Computed values

crystal & space group & functional & DOS at the Fermi level [per eV per atom] \\
\hline
SrScB$_{12}$ & P4/mmm, No. 123 & r²SCAN & 0.096 \\